polar Pca2₁ HfO2 containing Ba on 3.12% of cation sites together with compensating O-site vacancies on 1.56% of O sites, (001) thin film under -3% epitaxial strain, equal biaxial, one Hf31BaO63 SQS supercell, single-domain, Cartesian 1 along the longest lattice vector of the polar cell, 3 along +P with fluorite as the zero of polarization by PBEsol (remark: not checked against measurements; functionals disagree widely) => piezoelectric constant e33 -0.56 C/m²